Simulation summary

rev-vdW-DF2//r2SCAN+rVV10 run on SiC (4H polytype, (000-1) surface, each top C singly H-terminated), etch step (*Si)3CH + HF(g) + H2O(g) → (*Si)3CF + H2(g) + H2O(g) (HF replacing H, with H2O as the proton's relay), 0.98 nm² surface cell (remark: not checked against measurements; on the hexagonally stacked one of this polytype's two terraces) finished: E_coads (both molecules before reaction, negative when bound) = -0.67 eV, reaction energy from separated reactants to separated products = 1.25 eV